Simulation summary

## monoclinic Au₂SeTe₂ in C2/m
DFT-r2SCAN results
remark: doubtful: the cells may differ in a second way, such as a distortion that only some of them made, so their differences needn't come from the stated change
calculated density: 10.18 g/cm³
c lattice constant: 8.557 Å

## cubic RhTeZn in F4̄3m
DFT-PBEsol results
calculated density: 8.688 g/cm³
⟨dNN⟩: 2.638 Å
a-axis lattice constant: 6.093 Å
Zn-site bond length averaged over the 4 nearest neighbours: 2.638 Å

## LaMg5Ga2 in Immm
DFT-PBEsol results
calculated density: 3.670 g/cm³
⟨dNN⟩: 2.771 Å
a-axis lattice constant: 4.329 Å
cell parameter along the b axis: 8.168 Å
c lattice constant: 10.23 Å
La-site bond length averaged over the 4 nearest neighbours: 3.192 Å

## monoclinic C₄H₈CuN₂O₄ in P2₁/c, P = 6 GPa
HSE06+D3 results
calculated density: 2.659 g/cm³
⟨dNN⟩: 1.162 Å
min. N–1NN distance: 1.016 Å
maximum distance from N to its first-shell neighbors: 1.017 Å
volumetric strain: -15.84 %

## orthorhombic Cs₂O₄PTl in Imm2
DFT-HSE06 results
calculated density: 5.345 g/cm³
⟨dNN⟩: 2.032 Å
a-axis lattice constant: 5.995 Å
cell parameter along the b axis: 8.970 Å
c lattice constant: 6.529 Å
Cs-site bond length averaged over the 7 nearest neighbours: 3.150 Å

## Mo7Al in Fm-3m
DFT-PBEsol results
calculated density: 9.427 g/cm³
⟨dNN⟩: 2.792 Å
a-axis lattice constant: 7.896 Å
Mo-site bond length averaged over the 12 nearest neighbours: 2.792 Å

## trigonal BiHKTl in P3m1
DFT-r2SCAN results
calculated density: 6.267 g/cm³
⟨dNN⟩: 2.389 Å
a-axis lattice constant: 4.782 Å
c lattice constant: 6.067 Å
mean first-shell distance ⟨R⟩ for the Tl site: 1.886 Å

## tetragonal F₄La₂SrTe₂ in I4/mmm
DFT-PBEsol results
calculated density: 6.279 g/cm³
⟨dNN⟩: 2.689 Å
a-axis lattice constant: 4.188 Å
c lattice constant: 21.00 Å
Te-site bond length averaged over the 9 nearest neighbours: 3.356 Å